crystal & space group & functional & remark & result \\
\hline
Tm$_{2}$GeO$_{5}$ & Pnma, No. 62 & HSE06 hybrid DFT & 4f levels left out & calculated least direct gap 5.78 eV \\
ZnTaNbO6 & C2/m & r2SCAN0 & - & calculated least direct gap 5.47 eV; density 7.09 g/cm³; energy above competing phases 21 meV/atom \\
Mg$_{3}$Hf$_{5}$O$_{13}$ & P-1, No. 2 & r2SCAN meta-GGA & - & bulk modulus 174 GPa \\
Sr4MnTi3O12 & Im-3m & r2SCAN+U & - & shear modulus 124 GPa; Young's modulus 306 GPa \\
γ-aluminium oxyhydroxide & Cmc2$_{1}$, No. 36 & the RPA on parting layers (on PBEsol's orbitals, with r2SCAN+rVV10's spacing and relaxation) & - & exfoliation energy by the RPA 38.3 meV/Å² \\
Zn$_{8}$RhGe$_{6}$TaO$_{24}$ & P-1, No. 2 & r2SCANh & - & net magnetic moment 0.00 μB/atom \\
MgFe3Ge2O8 & R-3m & r2SCAN+U & - & bulk modulus 184 GPa \\
Ag$_{2}$SiS$_{3}$ & C2/m, No. 12 & r2SCAN+rVV10 & - & net magnetic moment 0.00 μB/atom \\